Computed values

initially bare amorphous HfO2 slab with 5.0 O/nm² removed and 2 Br added in place of each, removal of one surface atom as HfBr4(g), A = 1.20 nm² per surface cell by HSE06//r²SCAN+rVV10 (remark: not checked against measurements; a rebuilt layer, which a real surface needn't reach; an upper bound; one patch of a glass that a learned potential made) -> ΔE_rem (minimum over sites found, any ligands supplied by the surface) -0.02 eV
reaction Al(EtCp)(CH3)* → Al(CH3)* + (EtCp)* on Al-terminated RuAl(100) by harmonic transition-state theory on RPBE//rev-vdW-DF2 (remark: only an estimate, as no saddle converged) -> log10 of the forward rate constant in s⁻¹ at 200 °C 4.8, log10 of the forward rate constant in s⁻¹ at 300 °C 6.3, log10 of the forward rate constant in s⁻¹ at 400 °C 7.4, lg(k_rev/s⁻¹) at 300 °C, site-normalised, unit coverages 5.6
densified amorphous SiO2, reaction Si-O + H2O → Si-OH + H-O of one molecule with one Si-O bond, at one 1.61 Å bond picked as typical, with the attacked Si bonded to 4 O, and the leaving O to 2 Si at an angle of 143° to the bond by r²SCAN+rVV10 (remark: the glass is a bond-switching model) -> change in zero-point energy from the isolated gas molecule and empty glass to the transition state 0.04 eV, ZPE-corrected minus uncorrected reaction energy (both measured from the free gas and the empty glass) 0.11 eV
hydroxylated α-Al2O3(0001) termination with 15.3 μ-OH/nm², B atom (in BCl2; bonded to 2 Cl, and to O of the surface) of the adsorbed product of the step O-H* + BCl3 → O-BCl2* + HCl, areal coverage of 0.73 per square nanometer by r²SCAN on r²SCAN+rVV10 geometries (remark: the product may have lower forms) -> Bader effective charge of boron in the ground state 2.16 e
Si(001)-(2×1)-H surface, reaction H* + H* → H2(g) (recombinative desorption; both atoms leave one Si atom) with both atoms from the first of two neighbouring top atoms that aren't dimerised (SiH-H and SiH-H), lateral cell area of 2.36 nm² by r²SCAN+rVV10 (remark: this method missed its lab check on barriers) -> activation energy barrier (E_a) 1.96 eV, backward barrier from the adsorbed products 0.03 eV
bare Ru(0001), reaction Hf(NMe2)4 → Hf(NMe2)3* + NMe2* (Hf(NMe2)4 = tetrakis(dimethylamido)hafnium) at a full inhibitor layer of C6H6 (bound by C6H6 → C6H6*; 2.5 per nm²), less one molecule per cell,, 1.57 nm² cell by r²SCAN+rVV10 (remark: the inhibitors move aside, over an unknown barrier) -> atoms-in-molecules (AIM) charge of the reacting Hf atom at the transition state 2.28 e, atoms-in-molecules (AIM) charge of the reacting N atom at the transition state -1.14 e
Mo(110)/Ir(111) bcc/fcc interface, energetically preferred of 3 small samples, layers given bottom to top with 14 and 15 surface cells, strained no more than 1.1%, upper close-packed rows at 11° to the lower, approx. 25% of atoms randomly exchanged between the two atomic layers at the interface by r²SCAN + Landauer transport (remark: this method missed its lab check on sharp joins of pure metals; the mixing is imposed, and needn't be stable) -> resistance-area product 0.976 fΩ m², mean reflection coefficient for electrons arriving from the bottom Mo layer 48.6 %, mean electron reflection probability for incidence from the upper Ir 68.3 %, areal Landauer conductance 0.5991 ×10¹⁵ S/m²
an isolated pair of neutral F and Ta atoms, lowest electronic state found, relative to the separate atoms by scalar-relativistic Hartree-Fock (remark: not checked against measurements) -> interaction energy at a separation of 0.5 Å 954.0 eV, interaction energy at a separation of 0.6 Å 519.6 eV, interaction energy at a separation of 0.7 Å 289.1 eV